DFT results

formula & symmetry & method & computed E$_{gap}$ [eV] \\
\hline
BaEu2NiO5 & Immm & r²SCAN+U & 0.00 \\